DFT results

[LDA] ZnCd3O4 [P-43m] (remark: doubtful: it includes the strain energy of another functional's geometry): energy of mixing from CdO and ZnO in the F-43m structure = 11.20 meV/atom